Formula & Space group & Functional & E$_f$ [eV atom⁻¹] \\
\hline
CdSn4Se5 & I4/m & PBEsol & -0.44 \\